Calculated properties

We ran r2SCAN+rVV10 on BaSeS₂ [P4̄2₁m] and found that its density is 4.58 g/cm³, its energy above competing phases is -9 meV/atom and its cohesive energy is 4.08 eV/atom.
We ran r2SCAN+rVV10 on pyrite-type MgTe2 [Pa-3] and found that its density-of-states mass of the electrons is 0.53 mₑ, its electron mass in the lightest direction is 0.58 mₑ, its electron mass in the heaviest direction is 0.58 mₑ, its electrons' distance to the next band at their edge is 1.39 eV, its density-of-states mass of the holes is 3.13 mₑ and its hole mass in the lightest direction is 0.57 mₑ.
When ThTc₂Si₂ [I4/mmm] is calculated with anisotropic Eliashberg theory in r2SCAN, the superconducting temperature by anisotropic Eliashberg theory in r2SCAN is 5.0 K.
We ran r²SCAN on K2Li7Au [Amm2] and found that its volume is 29.1 Å³ per atom.